compound & system & theory & remark & result \\
\hline
the aqueous cleavage of the Si-O bond of Si(OSiH3)2(CH3)-OSiH3 (a cluster model of a low-k organosilicate) by HF2⁻ & 3 further explicit waters, etchant at 1 mol/L, associative path & r2SCAN-D4/SMD//B3LYP-D4 & this method missed its lab check & activation free energy at 25 °C (largest rise from the reactants or any earlier minimum) 61.3 kJ/mol; log10 of the reaction rate per bond in 1/s from the Eyring equation at 25 °C with 1 M etchant 2.1 \\
the aqueous oxidation of the Si-H bond of Si(SiH3)3-H (a cluster model of silicon) by HO2⁻ & 3 further explicit waters, etchant at 1 mol/L, multistep oxidation & LC-ωPBE-D3(BJ)/SMD//B3LYP-D4 & this method missed its lab check & activation free energy at 25 °C (largest rise from the reactants or any earlier minimum) 115.6 kJ/mol; log10 of the reaction rate per bond in 1/s from the Eyring equation at 25 °C with 1 M etchant -7.5 \\
the aqueous cleavage of the Si-C bond of SiF3-CH3 (a cluster model of a low-k organosilicate) by F⁻ & 3 further explicit waters, etchant at 1 mol/L, associative path & r2SCAN-D4/SMD//B3LYP-D4 & this method missed its lab check & Δ‡G at 25 °C (greatest increase from the reactants or any preceding local minimum, counting those off the path) 111.0 kJ/mol; log10 of the reaction rate per bond in 1/s from the Eyring equation at 25 °C with 1 M etchant -6.7 \\
Ge-O bond breaking by OH⁻(aq) in GeO2 modeled as a GeCl(OH)2-OGeH3 cluster & associative pathway, 3 additional explicit waters, etchant concentration 1 mol/L & r2SCAN-D4/SMD//B3LYP-D4 & this method missed its lab check & activation free energy at 25 °C (largest rise from the reactants or any earlier minimum) 56.1 kJ/mol; log10 of the reaction rate per bond in 1/s from the Eyring equation at 25 °C with 1 M etchant 3.0 \\
aqueous cleavage of the Si-B bond of SiH2(OH)-BH3⁻ (a cluster model of boron-doped silicon) by F⁻ & reactants plus 3 explicit H2O, etchant conc. 1 M, direct non-adduct route & PBE0-D3(BJ)/SMD//B3LYP-D4 & this method missed its lab check; continuum solvation is poor at so high a charge & activation free energy at 25 °C (largest rise from the reactants or any earlier minimum) 146.7 kJ/mol; log10 of the reaction rate per bond in 1/s from the Eyring equation at 25 °C with 1 M etchant -12.9 \\
aqueous cleavage of the Si-N bond of Si(NH2)2(OH)-NHSiH3 (a cluster model of silicon nitride) by NH2OH (by its O) & associative pathway, 3 additional explicit waters, etchant concentration 1 mol/L & ωB97M-V/C-PCM//B3LYP-D4 & this method missed its lab check; probably overstates the barrier, as another protonated group would leave first; ωB97M-V's Si-N barriers are far below those from measured etch rates & activation free energy at 25 °C (largest rise from the reactants or any earlier minimum) 80.1 kJ/mol; log10 of the reaction rate per bond in 1/s from the Eyring equation at 25 °C with 1 M etchant -1.2 \\
oxidation of the Ge-H bond in the SiGe cluster model Ge(SiH3)F2-H by aqueous peracetic acid & 3 additional explicit waters, etchant concentration 1 mol L⁻¹, via a stepwise oxidation mechanism, not the lowest route located & r2SCAN-D4/SMD//B3LYP-D4 & this method missed its lab check; rough, as a constrained structure stands in for a saddle; ωB97M-V's barriers for Ge and SiGe are far above those from measured etch rates & activation free energy at 25 °C (largest rise from the reactants or any earlier minimum) 60.0 kJ/mol \\
aqueous oxidation of the Si-H bond of Si(SiH3)(NH2)(OH)-H (a cluster model of silicon with nitrogen) by H2O2 & 3 more waters included explicitly, 1 mol dm⁻³ etchant, oxidation proceeds stepwise & LC-ωPBE-D3(BJ)/SMD//B3LYP-D4 & this method missed its lab check; probably overstates the barrier, as another protonated group would leave first & activation free energy at 25 °C (largest rise from the reactants or any earlier minimum) 107.5 kJ/mol; log10 of the reaction rate per bond in 1/s from the Eyring equation at 25 °C with 1 M etchant -6.0 \\
Ge-Si bond breaking by HF2⁻(aq) in SiGe modeled as a GeH(SiH3)F-SiH3 cluster & associative pathway, 3 additional explicit waters, etchant concentration 1 mol/L & ωB97M-V/C-PCM//B3LYP-D4 & this method missed its lab check; rough, as its top isn't a saddle; ωB97M-V's barriers for Ge and SiGe are far above those from measured etch rates & activation free energy at 25 °C (largest rise from the reactants or any earlier minimum) 144.4 kJ/mol; log10 of the reaction rate per bond in 1/s from the Eyring equation at 25 °C with 1 M etchant -12.5 \\
aqueous cleavage of the Si-Si bond of SiH(NH2)2-SiH3 (a cluster model of silicon-rich nitride) by HF2⁻ & associative pathway, 3 additional explicit waters, etchant concentration 1 mol/L & ωB97M-V/SMD//B3LYP-D4 & this method missed its lab check; probably overstates the barrier, as another protonated group would leave first & activation free energy at 25 °C (largest rise from the reactants or any earlier minimum) 55.8 kJ/mol; log10 of the reaction rate per bond in 1/s from the Eyring equation at 25 °C with 1 M etchant 3.0 \\
NH3-facilitated reaction of water with SiH2(SiH3)-SiH3 (a silicon cluster model) that breaks the Si–Si bond in aqueous solution & associative pathway, 3 additional explicit waters, etchant concentration 1 mol/L & ωB97M-V/C-PCM//B3LYP-D4 & this method missed its lab check & activation free energy at 25 °C (largest rise from the reactants or any earlier minimum) 90.6 kJ/mol; log10 of the reaction rate per bond in 1/s from the Eyring equation at 25 °C with 1 M etchant -3.1 \\
aqueous cleavage of the Sb-O bond of Sb(OH)2-OSb(OH)2 (a cluster model of the native oxide of a III-V compound of Sb) by water & pure water, 3 explicit water molecules added, associative alternative to the lowest pathway identified & r2SCAN-D4/SMD//B3LYP-D4 & this method missed its lab check; rough, as a constrained structure stands in for a saddle & activation free energy at 25 °C (largest rise from the reactants or any earlier minimum) 58.9 kJ/mol \\
aqueous oxidation of the Si-Si bond of SiH2(OH)-Si(SiH3)(GeH3)2 (a cluster model of SiGe) by peracetic acid & 3 extra explicit H2O, [etchant] = 1 M, one-step oxidation, not the lowest path found & ωB97M-V/C-PCM//B3LYP-D4 & this method missed its lab check & activation free energy at 25 °C (largest rise from the reactants or any earlier minimum) 104.2 kJ/mol \\
breaking of the Ge-Te bond in a cluster model of GeTe, GeH2(OH)-TeGeH3, on reaction with HCl in the aqueous phase & with 3 extra waters treated explicitly, 1 mol L⁻¹ preassembled etchant, direct pathway involving no adduct & LC-ωPBE-D3(BJ)/SMD//B3LYP-D4 & this method missed its lab check & activation free energy at 25 °C (largest rise from the reactants or any earlier minimum) 57.5 kJ/mol; log10 of the reaction rate per bond in 1/s from the Eyring equation at 25 °C with the preassociated etchant complex at 1 M 2.7 \\
aqueous reaction in which F⁻ breaks the Ge-Ge bond of the Ge model cluster GeH(GeH3)(OH)-GeH3 & reactants plus 3 explicit H2O, etchant conc. 1 M, direct non-adduct route & PBE0-D3(BJ)/SMD//B3LYP-D4 & this method missed its lab check; ωB97M-V's barriers for Ge and SiGe are far above those from measured etch rates & activation free energy at 25 °C (largest rise from the reactants or any earlier minimum) 124.6 kJ/mol; log10 of the reaction rate per bond in 1/s from the Eyring equation at 25 °C with 1 M etchant -9.0 \\
Si–Cl bond cleavage in SiCl2(OH)-Cl by F⁻ in aqueous solution & associative pathway, 3 additional explicit waters, etchant concentration 1 mol/L & DLPNO-CCSD(T)/CBS//B3LYP-D4 plus ωB97M-V/SMD solvation & this method missed its lab check & activation free energy at 25 °C (largest rise from the reactants or any earlier minimum) 39.8 kJ/mol; log10 of the reaction rate per bond in 1/s from the Eyring equation at 25 °C with 1 M etchant 5.8 \\